Calculated properties

| Formula | Symmetry | Functional | Shear modulus [GPa] | Young's modulus [GPa] |
|---|---|---|---|---|
| monoclinic Mg2Mn3O8 | No. 12 | r2SCAN+U | 51 | 136 |